corundum (alumina), (Y(Al) + F(O)) complex, charge +1, atom: F with 3 Al at 1.93 to 2.20 Å and 1 Y at 2.39 Å, part of the defect by HSE06 ΔSCF on r2SCAN geometries (remark: such values missed their lab check, which had only other elements) => F 1s BE shift referenced to the fluorine-on-oxygen defect with charge +1 -0.21 eV
clean rutile-SnO2(110) slab, F atom (in F5Mo; bonded to Mo; F-Mo 1.82 Å; one of 3 alike) of reacted MoF6 (split into F5Mo (on O and Sn) and F (on Sn)), adsorbate coverage of 0.78 per nm² by r2SCAN ΔSCF on r2SCAN+rVV10 geometries (remark: not checked against measurements; other products may be lower; less sure, as electrons probably drifted into a level that the hole pulls down) => F 1s binding energy minus that of F bonded to Mo in gaseous MoF6 -1.21 eV, final-state term of ΔBE(F 1s) vs. gas-phase MoF6 (reference F bonded to Mo) -1.64 eV
tetragonal zirconium silicate (I41/amd), (N(O) + F(O)) complex, charge 0, atom: F with 1 Si at 1.71 Å and 2 Zr at 2.24 to 2.59 Å, part of the defect by r2SCAN ΔSCF (remark: such values missed their lab check, which had only other elements) => F 1s BE shift referenced to the fluorine-on-oxygen defect with charge +1 -0.86 eV, initial-state F 1s binding-energy shift with respect to the F_O defect with charge +1 -0.73 eV, core-hole screening contribution to the F 1s binding-energy shift with respect to substitutional F_O with charge +1 -0.13 eV
clean C54 TiSi2(001) surface, F atom (bonded to Ti of the surface) of reacted TaF5 (split into F4Ta (on Si and Ti) and F (on Ti)), adsorbate coverage of 0.64 per nm² by PBEsol ΔSCF on r2SCAN+rVV10 geometries (remark: not checked against measurements; the thin slab distorts; the surface is metastable, as it has a lower form; other products may be lower) => ΔEB(F 1s) + Φ(adsorbate-free surface), relative to the average over 5 F bonded to Ta in gaseous TaF5 -5.51 eV
(0001) surface of β-Si3N4 with OH and NH coverages of 6.0 and 6.0 nm⁻², F atom (bonded to B) of intact adsorbed BF3, adsorbate coverage of 0.67 per nm² by PBEsol ΔSCF on r2SCAN+rVV10 geometries (remark: not checked against measurements; the surface is metastable, as it has a lower form; a bond of the surface opens) => F 1s binding energy minus that of F bonded to B in gaseous BF3 -4.00 eV
clean monoclinic HfO2(-111) surface, F atom (bonded to B, and to Hf of the surface; one of 2 alike) of intact adsorbed BF3, adsorbate coverage of 0.76 per nm² by r2SCAN ΔSCF on r2SCAN+rVV10 geometries (remark: not checked against measurements) => F 1s binding energy minus that of F bonded to B in gaseous BF3 -3.40 eV, F 1s CLS in the initial-state approximation, relative to F bonded to B in isolated BF3 molecules -1.06 eV, final-state term of ΔBE(F 1s) vs. gas-phase BF3 (reference F bonded to B) -2.34 eV
dehydrated a-SiO2 (strained, exposed Si sites, 1.4 free OH nm⁻²), F atom (in C4F6; bonded to C; F-C 1.36 Å; one of 4 alike) of reacted hexafluorobutadiene (inserted into a surface Si-O bond), adsorbate coverage of 0.69 per nm² by HSE06 ΔSCF on r2SCAN+rVV10 geometries (remark: not checked against measurements; one small patch, and a learned potential made the glass; the surface is metastable, as it has a lower form; other products may be lower) => core-level F 1s binding-energy shift (relative to F bonded to C in gaseous C4F6, a weighted mean over 6 such atoms) -1.11 eV
(0001) face of GaN with three quarters of its outermost gallium atoms bound to OH and the remainder to H2O, F atom (in C5HF6O2, which has no bond to the surface; bonded to C; one of 6 alike) of reacted hexafluoroacetylacetone (enol) (split into C5HF6O2 (with no bond to the surface) and H (on O)), adsorbate coverage of 0.95 per nm² by PBEsol ΔSCF on r2SCAN+rVV10 geometries (remark: not checked against measurements; the slab has an unscreened polarization field; the surface is metastable, as it has a lower form; other products may be lower) => core-level F 1s binding-energy shift relative to F bonded to C in gaseous Hhfac, a mean over 6 such atoms -1.61 eV
bare Ru(0001) surface, F atom (bonded to 3 Ru of the surface) of reacted SF4 (split into F3S (on Ru) and F (on Ru)), adsorbate coverage of 0.99 per nm² by PBEsol ΔSCF on r2SCAN+rVV10 geometries (remark: not checked against measurements; other products may be lower) => ΔEB(F 1s) + Φ(adsorbate-free surface), relative to the average over 4 F bonded to S in gaseous SF4 -5.47 eV
hydroxylated bixbyite In2O3(111), with 3.4 bridging OH per nm², F atom (in F5W; bonded to W; F-W 1.84 Å; one of 2 alike) of the adsorbed product of the step O-H* + WF6 → O-WF5* + HF, coverage 0.56 per nm² by PBEsol ΔSCF on r2SCAN+rVV10 geometries (remark: not checked against measurements; the product may have lower forms; less sure, as electrons probably drifted into a level that the hole pulls down) => F 1s binding energy minus that of F bonded to W in gaseous WF6 -2.73 eV
hexagonal lanthanum oxide (P-3m1), (Si(La) + F(O)) complex, charge 0, on the O site with 4 La at 2.37 to 2.45 Å, atom: F with 3 La at 2.46 to 2.50 Å and 3 O at 2.80 to 3.08 Å, part of the defect by PBEsol ΔSCF on r2SCAN geometries (remark: such values missed their lab check, which had only other elements) => F 1s BE shift referenced to the fluorine-on-oxygen defect with charge +1 -0.61 eV
bare Pnma-NiSi(010) (shortest cell edge along b), F atom (bonded to Ta, and to Si of the surface) of intact adsorbed TaF5, adsorbate coverage of 0.89 per nm² by r2SCAN ΔSCF on r2SCAN+rVV10 geometries (remark: not checked against measurements; the thin slab distorts; the surface is metastable, as it has a lower form; partly dissociated, with a bond stretched by over 18%; at best metastable, as a reacted form is lower) => ΔEB(F 1s) + Φ(adsorbate-free surface), relative to the average over 5 F bonded to Ta in gaseous TaF5 -2.27 eV, initial-state part of the F 1s shift (relative to F bonded to Ta in gaseous TaF5, a mean over 5 such atoms, after adding the adsorbate-free surface's work function) 0.35 eV, final-state (screening) part of the F 1s shift (relative to F bonded to Ta in gaseous TaF5, a mean over 5 such atoms, after adding the adsorbate-free surface's work function) -2.62 eV
cubic calcium fluoride, (H(i) + Y(Ca)) complex, charge 0, atom: F with 3 Ca at 2.26 to 2.40 Å and 1 Y at 2.28 Å, 2.3 Å from the defect by r2SCAN ΔSCF (remark: such values missed their lab check, which had only other elements) => F 1s core-level shift (CLS) referenced to the ideal bulk crystal 0.29 eV, initial-state contribution to the F 1s core-level shift relative to the perfect crystal 0.43 eV, final-state contribution to the F 1s core-level shift relative to the perfect crystal -0.14 eV
hydroxylated (-111) surface of monoclinic ZrO2 with 4.5 bridging OH groups per nm², F atom (bonded to Xe, and to Zr of the surface) of intact adsorbed XeF2, adsorbate coverage of 0.75 per nm² by r2SCAN ΔSCF on r2SCAN+rVV10 geometries (remark: not checked against measurements; at best metastable, as a reacted form is lower; less sure, as electrons probably drifted into a level that the hole pulls down) => F 1s binding energy minus that of F bonded to Xe in gaseous XeF2 -1.46 eV, final-state term of ΔBE(F 1s) vs. gas-phase XeF2 (reference F bonded to Xe) -1.96 eV
bare Cu(111) surface, F atom (bonded to 3 Cu of the surface) of the adsorbed product of the step MoF6 → MoF5* + F*, adsorbate coverage of 1.14 per nm² by r2SCAN ΔSCF on r2SCAN+rVV10 geometries (remark: not checked against measurements; may be in another magnetic state; the product may have lower forms) => BE(F 1s) + Φ(adsorbate-free surface) − BE(F 1s, F bonded to Mo in MoF6 gas) -5.76 eV, F 1s BE shift, initial-state part (adsorbate-free surface WF added, reference: F bonded to Mo in gas-phase MoF6) -2.33 eV, electronic relaxation part of the work-function-corrected fluorine 1s XPS shift vs. F attached to Mo in MoF6 vapour (Φ of the adsorbate-free surface added) -3.43 eV
2H-molybdenum disulfide (P63/mmc), (Ti(Mo) + F(S)) complex, 2H polytype, at the measured lattice, charge -1, atom: F with 1 Ti at 2.17 Å, 2 Mo at 2.20 Å and 1 S at 2.77 Å, part of the defect by r2SCAN ΔSCF (remark: such values missed their lab check, which had only other elements) => F 1s BE shift referenced to the fluorine-on-sulfur defect with charge -1 1.58 eV, initial-state F 1s binding-energy shift with respect to the F_S defect with charge -1 1.30 eV, core-hole screening contribution to the F 1s binding-energy shift with respect to substitutional F_S with charge -1 0.28 eV
cubic yttrium oxide, (Ge(Y) + F(O)) complex, charge -2, on the Y site with 6 O at 2.25 to 2.33 Å, atom: F with 3 Y at 2.20 to 2.38 Å and 4 O at 2.75 to 2.82 Å, part of the defect by HSE06 ΔSCF on r2SCAN geometries (remark: such values missed their lab check, which had only other elements) => F 1s BE shift referenced to the fluorine-on-oxygen defect with charge +1 -1.89 eV
dimerized Ge(100) (2×1) with a monolayer of H, one on each dimer atom, F atom (bonded to Ge of the surface; 0.1 Å above the adsorbate-free surface's top heavy atom) of reacted ClF3 (split into ClF (on H) and 2 × F (on Ge)), adsorbate coverage of 0.78 per nm² by HSE06 ΔSCF on r2SCAN+rVV10 geometries (remark: not checked against measurements; other products may be lower) => F 1s CLS relative to gas-phase ClF3 (F bonded to Cl, averaged over 3 atoms) -4.55 eV
bare W(110) surface, F atom (bonded to N; one of 3 alike) of intact adsorbed NF3, adsorbate coverage of 0.88 per nm² by PBEsol ΔSCF on r2SCAN+rVV10 geometries (remark: not checked against measurements; at best metastable, as a reacted form is lower) => BE(F 1s) + Φ(adsorbate-free surface) − BE(F 1s, F bonded to N in NF3 gas) -3.89 eV
bare Co(0001) surface, F atom (in F4W; bonded to W; one of 2 alike) of the adsorbed product of the step WF5* → WF4* + F* (earlier: WF6 dissociates at its bond to F), adsorbate coverage of 1.19 per nm² by PBEsol ΔSCF on r2SCAN+rVV10 geometries (remark: not checked against measurements; the product may have lower forms) => BE(F 1s) + Φ(adsorbate-free surface) − BE(F 1s, F bonded to W in WF6 gas) -3.56 eV
hydroxylated (111)-oriented MgO slab with 13.1 bridged OH groups per nm², F atom (bonded to W; one of 6 alike) of intact adsorbed WF6, adsorbate coverage of 1.09 per nm² by HSE06 ΔSCF on r2SCAN+rVV10 geometries (remark: not checked against measurements; at best metastable, as a reacted form is lower; a bond of the surface opens; less sure, as electrons probably drifted into a level that the hole pulls down) => F 1s binding energy minus that of F bonded to W in gaseous WF6 -6.23 eV
clean (100) facet of the cubic polymorph of TaN (distorted structure), F atom (bonded to Si) of intact adsorbed SiF4, adsorbate coverage of 0.65 per nm² by PBEsol ΔSCF on r2SCAN+rVV10 geometries (remark: not checked against measurements; the thin slab distorts; the surface is metastable, as it has a lower form; partly dissociated, with a bond stretched by over 18%; the slab is probably too thin, so it may be 0.4 eV off) => BE(F 1s) + Φ(adsorbate-free surface) − BE(F 1s, F bonded to Si in SiF4 gas) -5.05 eV
bare Si0.5Ge0.5(100), with buckled dimers (p(2×2)), F atom (bonded to Si of the surface; F-surface Si 1.61 Å) of reacted XeF2 (split into Xe (with no bond to the surface) and 2 × F (on Si)), coverage 0.82 per nm² by PBEsol ΔSCF on r2SCAN+rVV10 geometries (remark: not checked against measurements; one random arrangement of the alloy; other products may be lower) => F 1s binding energy minus that of F bonded to Xe in gaseous XeF2 -1.16 eV